First-principles data

Compound  Space group  Functional  Remark  Mixing energy relative to K2PdCl4 and K2PdBr4 in the P4/mmm structure [meV per atom]
K2PdBr3Cl  Amm2  DFT (r2SCAN)  doubtful: it includes the strain energy of another functional's geometry  0.831